When three-coordinated Ge defect (2 × Ge, 1 × O neighbors) near the interface of Ge(001) with Al<sub>2</sub>O<sub>3</sub> (0.9 Å into the Ge from interface 1, the upper (001) face of Ge against Al2O3, total charge +1, reaction: Ge-H + H in a bond of the channel → bare Ge + H2) is calculated with HSE06 + transition-state theory with a kT/h prefactor (remark: one path at one site in one model; the bonds that change differ from those named; not checked against measurements), the log10 of the ZPE-corrected forward rate constant in s⁻¹ at 125 °C is 2.5 and the log10 of the ZPE-corrected forward rate constant in s⁻¹ at 400 °C is 7.0. When an O vacancy near the interface of a-Al<sub>2</sub>O<sub>3</sub> on In<sub>2</sub>O<sub>3</sub>(001) in the bixbyite (Ia-3) structure (4.8 Å into the bixbyite In2O3 from interface 2, total charge +1, reaction: H in the O vacancy → the vacancy + H on a nearby anion) is calculated with r2SCAN + transition-state theory with a kT/h prefactor (remark: one path at one site in one model; not checked against measurements), the log10 of the ZPE-corrected forward rate constant in s⁻¹ at 125 °C is -6.3, the log10 of the ZPE-corrected forward rate constant in s⁻¹ at 400 °C is 1.8, the zero-point-corrected log10 of the reverse reaction rate in s⁻¹ at 125 °C is 4.3 and the zero-point-corrected log10 of the reverse reaction rate in s⁻¹ at 400 °C is 8.1.